Calculated properties

r2SCAN+rVV10 gives In₂YKBr₆ (R3) (remark: doubtful) a hole mass (harmonic mean over directions) of 4.228 m_e.
r2SCAN predicts that Cd7Se6Te (R3m) has a hole mass (harmonic mean over directions) of 0.308 m_e.